Computed values

Calculations on the (101) surface of Ti3FeIr2 (space group P4/mmm) (5.6 Å film) with r²SCAN yield a surface energy of 2.61 J/m².